Crystal	Space group	Theory	Result
Al2SbP	I-42d	r²SCAN+rVV10	me* 0.36 m₀
TaCr	No. 194	r²SCAN	minimum Cr–Cr interatomic distance 2.37 Å; shortest Ta–Cr distance 2.53 Å; minimum Ta–Ta interatomic distance 2.93 Å
LaSbO3	No. 160	r²SCAN	n-type DOS effective mass 1.6 m₀; conduction band effective density of states Nc at 300 K 5.3e+19 cm⁻³; E_CB2 − E_CB1 1.32 eV; mh* 4.9 m₀; hole density-of-states effective mass 14 m₀; Nv at 300 K 1.3e+21 cm⁻³
C6H20Cl4N4	No. 12	r²SCAN+rVV10	shortest H–N distance 1.04 Å; shortest C–H distance 1.09 Å; minimum C–C interatomic distance 1.34 Å; shortest H–Cl distance 2.14 Å
Sr2PdSi	No. 160	r²SCAN+rVV10	Pd 4d orbital occupancy per atom 9.5; palladium 4d band centre (filled states only, Fermi level at zero) -3.46 eV; Si 3p orbital occupancy per atom 3.6; silicon 3p band centre (filled states only, Fermi level at zero) -2.19 eV
CuMg14AlO16	No. 123	r²SCAN	mean atoms-in-molecules (AIM) basin volume for Cu 10.4 Å³; mean atoms-in-molecules (AIM) basin volume for Mg 4.5 Å³; mean atoms-in-molecules (AIM) basin volume for Al 3.4 Å³; mean atoms-in-molecules (AIM) basin volume for O 13.8 Å³
Sc3Ni2IrAl3	No. 189	r²SCAN	ΔEf -0.72 eV per atom
Li4Sr2PbGe	Pmm2	HSE06	calculated electronic band gap Eg with SOC included 0.00 eV